Simulation summary

- lithium nickel iron oxide (LiNi2FeO4) (space group P2/m): HSE06 hybrid DFT volume 9 Å³ per atom
- YV2Al4 (space group I4/mmm): r2SCAN meta-GGA volume 17 Å³ per atom
- thallium gallium fluoride (Tl3GaF6) (space group P-31c): DFT (PBE) volume 21 Å³ per atom
- CoSbSe (space group P213), no spin: r2SCAN meta-GGA calculated band gap 0.7 eV
- CuScS2 (space group P3m1): DD-r2SCANH with spin-orbit coupling excess of the least direct gap over the band gap by DD-r2SCANH 0.73 eV
- LaRuAsO (space group P4/nmm): r2SCAN+rVV10 formation energy -2.1 eV per atom
- potassium nickel oxide (KNiO2) (space group P21/c): r2SCAN+U (remark: the magnetic order is undecided) largest atomic moment 1.05 μB, magnetisation 0.00 T, lead of parallel spins over the best other order 0.0 meV per magnetic atom
- Ti-Re-Cu compound Ti3ReCu (space group I4mm): r2SCAN meta-GGA formation energy -0.2 eV per atom